Calculated properties

Formula & Space group & System & Theory & DOS near E_F (about ±0.2 eV) [states/eV per atom] & Elastic strain energy [meV per atom] & Axial stress under uniaxial loading (tensile positive) [GPa] \\
\hline
Ca3YPt4 & I4/mmm & +0.75% uniaxial strain along [001] & r²SCAN & 0.301 & 0.373 & 0.749 \\